First-principles data

With r2SCAN with spin-orbit coupling, we obtain for intermetallic LiGaSn [P63mc] a Fermi-surface-averaged spin splitting in r²SCAN of 16 meV. Calculations on RhIrPt [I4mm] with r2SCAN with spin-orbit coupling yield a Fermi-surface-averaged spin splitting in r²SCAN of 39 meV.